* Rh2CdHg3 (space group Cmmm), +3% uniaxial strain along [010]: r2SCAN meta-GGA unit-cell edge length a 4.197 Å, lattice constant b 13.27 Å, c-axis lattice parameter 3.912 Å, density 14.03 g/cm3, average nearest-neighbor distance 2.842 Å, minimum first-shell coordination distance d_min of Cd 2.869 Å
* MgNiP (space group P63/mmc): r2SCAN meta-GGA unit-cell edge length a 3.728 Å, c-axis lattice parameter 7.352 Å, density 4.277 g/cm3, average nearest-neighbor distance 2.378 Å
* In₄S₄TeSe (space group Imm2): r2SCAN meta-GGA unit-cell edge length a 7.428 Å, lattice constant b 7.600 Å, c-axis lattice parameter 11.25 Å, density 4.154 g/cm3, average nearest-neighbor distance 2.511 Å, minimum first-shell coordination distance d_min of Se 2.535 Å
* SnSi₅ (space group I-4m2), uniaxially strained by -1.5% along [001]: r2SCAN meta-GGA unit-cell edge length a 3.986 Å, c-axis lattice parameter 16.70 Å, density 3.244 g/cm3, average nearest-neighbor distance 2.403 Å, minimum first-shell coordination distance d_min of Sn 2.541 Å, longest center-to-vertex distance in the Sn coordination polyhedron 2.541 Å
* Ni₂PdMn (space group P4/mmm): r2SCAN meta-GGA unit-cell edge length a 3.690 Å, c-axis lattice parameter 3.663 Å, density 9.277 g/cm3, average nearest-neighbor distance 2.600 Å
* LuLa₃O₆ (space group P3m1), at 20 gigapascals: HSE06 hybrid DFT unit-cell edge length a 3.761 Å, c-axis lattice parameter 11.12 Å, density 8.383 g/cm3, average nearest-neighbor distance 2.280 Å, minimum first-shell coordination distance d_min of Lu 2.097 Å, longest center-to-vertex distance in the Lu coordination polyhedron 2.210 Å
* Cu₃Li (space group R-3m): DFT (PBEsol) unit-cell edge length a 5.057 Å, c-axis lattice parameter 6.169 Å, density 7.204 g/cm3, average nearest-neighbor distance 2.522 Å, average distance between Li and its 12 nearest neighbours 2.525 Å
* Hg2Cd3S4Se (space group R3m), +3% biaxial strain in the (0001) plane: r2SCAN meta-GGA unit-cell edge length a 4.335 Å, c-axis lattice parameter 50.02 Å, density 5.787 g/cm3, average nearest-neighbor distance 2.588 Å, minimum first-shell coordination distance d_min of Hg 2.585 Å, longest center-to-vertex distance in the Hg coordination polyhedron 2.658 Å
* Co₃ZrB (space group Pm-3m): r2SCAN meta-GGA unit-cell edge length a 3.839 Å, density 8.184 g/cm3, average nearest-neighbor distance 2.078 Å
* Pd₃Ti₂Mg (space group P4/mmm): r2SCAN meta-GGA unit-cell edge length a 2.903 Å, c-axis lattice parameter 11.05 Å, density 7.834 g/cm3, average nearest-neighbor distance 2.743 Å
* MoRu2Al (space group P4/mmm): r2SCAN meta-GGA unit-cell edge length a 2.978 Å, c-axis lattice parameter 6.286 Å, density 9.686 g/cm3, average nearest-neighbor distance 2.606 Å
* CsCl-type RuSi: r2SCAN meta-GGA unit-cell edge length a 2.913 Å, density 8.676 g/cm3, average nearest-neighbor distance 2.523 Å; vs lab value: a = 2.909 Å (CsCl type), density = 8.5 g/cm³ (β, B2)
* Ga₃BaSi (space group I4mm): r2SCAN meta-GGA unit-cell edge length a 4.644 Å, density 5.681 g/cm3
* VFeSb (space group P63/mmc), -1.5% uniaxial strain along [1-100]: DFT (PBEsol) unit-cell edge length a 4.299 Å, c-axis lattice parameter 5.207 Å, density 8.999 g/cm3, average nearest-neighbor distance 2.525 Å, minimum first-shell coordination distance d_min of Sb 2.486 Å, longest center-to-vertex distance in the Sb coordination polyhedron 2.825 Å
* Rh₂La₂Sb (space group Immm): r2SCAN meta-GGA unit-cell edge length a 4.605 Å, lattice constant b 5.920 Å, c-axis lattice parameter 8.547 Å, density 8.630 g/cm3, average nearest-neighbor distance 2.849 Å
* Zr₂HfSiC₄ (space group P3m1): r2SCAN meta-GGA unit-cell edge length a 3.461 Å, c-axis lattice parameter 11.44 Å, density 6.119 g/cm3, average nearest-neighbor distance 2.074 Å
* PtSe (space group R3m), +1% (0001) biaxial strain: r2SCAN meta-GGA unit-cell edge length a 10.69 Å, c-axis lattice parameter 3.535 Å, density 11.71 g/cm3, average nearest-neighbor distance 2.497 Å, minimum first-shell coordination distance d_min of Se 2.497 Å, longest center-to-vertex distance in the Se coordination polyhedron 2.655 Å
* ScYLa₂ (space group Pmmm): r2SCAN meta-GGA unit-cell edge length a 3.812 Å, lattice constant b 4.482 Å, c-axis lattice parameter 7.696 Å, density 5.199 g/cm3, average nearest-neighbor distance 3.477 Å
* shirokshinite (Mg₂NaKSi₄O₁₀F₂): r2SCAN meta-GGA unit-cell edge length a 5.291 Å, lattice constant b 9.079 Å, c-axis lattice parameter 10.24 Å, density 2.898 g/cm3, average nearest-neighbor distance 1.791 Å, angle between the a and c axes of the conventional cell 101.3 degrees
* AlRu₄Ta₃ (space group Cmmm): r2SCAN meta-GGA unit-cell edge length a 6.121 Å, lattice constant b 12.67 Å, c-axis lattice parameter 3.108 Å, density 13.42 g/cm3, average nearest-neighbor distance 2.669 Å
* HfCoNiSi3 (space group R3m), at 6 GPa: r2SCAN meta-GGA unit-cell edge length a 3.821 Å, c-axis lattice parameter 19.87 Å, density 7.541 g/cm3, average nearest-neighbor distance 2.320 Å, minimum first-shell coordination distance d_min of Co 2.302 Å, longest center-to-vertex distance in the Co coordination polyhedron 2.521 Å
* Ta4N3 (space group I4/mmm), +1.6% uniaxial strain along [001]: r2SCAN meta-GGA unit-cell edge length a 4.367 Å, c-axis lattice parameter 8.714 Å, density 15.31 g/cm3, average nearest-neighbor distance 2.182 Å, minimum first-shell coordination distance d_min of Ta 2.179 Å, longest center-to-vertex distance in the Ta coordination polyhedron 2.341 Å
* Sc₃Sb₂Se (space group Immm): r2SCAN meta-GGA unit-cell edge length a 4.049 Å, lattice constant b 5.770 Å, c-axis lattice parameter 12.21 Å, density 5.325 g/cm3, average nearest-neighbor distance 2.848 Å
* SnPb₂MgSe₄ (space group C2/m), at 3 gigapascals: HSE06 hybrid DFT unit-cell edge length a 13.84 Å, lattice constant b 4.136 Å, c-axis lattice parameter 7.206 Å, density 7.148 g/cm3, average nearest-neighbor distance 2.834 Å, minimum first-shell coordination distance d_min of Pb 2.945 Å